Q: What does hybrid DFT (HSE06) give for K2Ce2CoO6 (C2/m)?
A: The theoretical least direct gap is 3.51 eV.

Task: estimate the r2SCAN+rVV10 result for GaRhO3 (Cmc21).
Answer: formation energy -1.46 eV per atom

Q: What does DFT (r2SCAN) give for Sr2Ir2In (C2/c)?
A: The unscreened plasma energy of free electrons is 2.62 eV, the least unscreened plasma energy over polarisations is 1.97 eV, the lowest plasmon is 11.38 eV, the sunlight absorbed by an opaque piece is 52 %, the daylight through a 10 nm film is 28 % and the width of hyperbolic range is 0.00 eV.

Task: estimate the DFT (r2SCAN) result for MgPt7 (Fm-3m).
Answer: nearest neighbours (Mg–Pt) 2.78 Å and nearest neighbours (Pt–Pt) 2.78 Å